Q: What does r2SCAN+rVV10 give for one CH4 molecule on free-standing monolayer h-BN with a triangular nine-atom hole (six B and three N) whose 9 rim atoms each carry one H (at the transition state for passing through)?
A: The calculated gap between the highest occupied and lowest unoccupied states at Γ for a sheet supercell of 96 atoms is 4.95 eV.